DFT results

As measured, undoped BP (F-43m) has a band gap of 2.1 eV. When C substituting for P (site 1 of 2) in BP in P3m1 (1 in 18) is calculated with vdW-DF2, the theoretical widest gap near the Fermi level is 0.609 eV and the theoretical gap between filled and empty levels is 0.000 eV.